Calculated properties

crystal  case  theory  remark  result
CF$_{3}$COOH adsorbed on the clean Si-Co-Si-terminated CoSi$_{2}$(111) surface  coverage 0.91 per nm², intact  rev-vdW-DF2  distant slab atoms move, so it may depend on the cell's size; at best metastable, as a reacted form is lower in r2SCAN+rVV10  shortest bond from adsorbate O to surface Si 1.75 Å
OH adsorbed on Si-terminated TaSi2(10-12)  -  rev-vdW-DF2  -  shortest bond from adsorbate O to surface Si 1.76 Å; shortest bond from adsorbate O to surface Ta 2.28 Å; O-H bond length within the adsorbate 0.97 Å
CH3O adsorbed on Si-terminated hexagonal MoSi2(10-11)  -  rev-vdW-DF2  -  shortest bond from adsorbate O to surface Si 1.74 Å; shortest bond from adsorbate O to surface Mo 2.25 Å; C-H bond length within the adsorbate 1.10 Å; C-O bond length within the adsorbate 1.44 Å